{"formula": "Ga₅PAs₂Sb₂", "sg": "R3m", "case": "(112̄0) surface plane, 4.1 Å thin film", "xc": "r2SCAN meta-GGA", "ionisation energy [eV]": 5.33}